With PBEsol, we obtain for Te2SeSO8 [Cm] a V/N of 15.0 Å³ per atom.
Calculations on rhombohedral Mg4PdZn2 [R-3m] with PET-OMat-S (machine-learned potential) yield a V/N of 19.0 Å³ per atom.
With PET-OMat-S (machine-learned potential), we obtain for monoclinic RuRh2Co2Al5 [P2/m] a V/N of 12.8 Å³ per atom.
Calculations on tetragonal CeTiGe [I4/mmm] with PET-OMat-S (machine-learned potential) yield a V/N of 21.8 Å³ per atom.
With PBEsol, we obtain for trigonal Ba2Ag6In [P-3m1] a V/N of 23.8 Å³ per atom.
Calculations on tetragonal CoNi2Cu [I4/mmm] with LDA yield a V/N of 10.2 Å³ per atom.
Calculations on tetragonal Sc3PdGa2 [P4/mmm] with SevenNet-l3i5 (machine-learned potential) yield a V/N of 18.8 Å³ per atom.
Calculations on tetragonal ordered Hf0.25Zr0.75O2 [P422] with r2SCAN yield a V/N of 11.1 Å³ per atom.
With r2SCAN, we obtain for hexagonal La3RhZn3Ge2 [P-62m] a V/N of 21.9 Å³ per atom.
With PBEsol, we obtain for Ti5V3C2N2 [Cm] a V/N of 11.7 Å³ per atom.
With HSE06, we obtain for tetragonal KLi2NiO2 [I4/mmm] a V/N of 13.0 Å³ per atom.
With PBEsol, we obtain for orthorhombic ZnTiO3 (zinc metatitanate) [Cmc21] a V/N of 10.5 Å³ per atom.